Calculated properties

[r²SCAN+D4] tetragonal K3OBr in P4/mbm, tetragonal, (1 0 1) surface plane, t_film = 10.6 Å: ionization potential (IP) = 1.55 eV
[HSE06 hybrid DFT] orthorhombic Sr2CeO4 (distrontium cerate) in Pbam, orthorhombic, (1 0 0) surface plane, t_film = 9.1 Å: theoretical band-gap energy = 3.19 eV
[HSE06 hybrid DFT] orthorhombic Sc5PtPd2 in Fmmm, orthorhombic, neutral vacancy on the Pd sublattice, 32-atom cell, μ_i = μ_i(pure element) (remark: doubtful: it includes the strain energy of another functional's geometry): E_f = 2.12 eV
[rev-vdW-DF2] quartz (silica) in P3221, trigonal, Se dopant on a Si site, 1/9 substitution (remark: doubtful: it includes the strain energy of another functional's geometry): substitution energy = 8.01 eV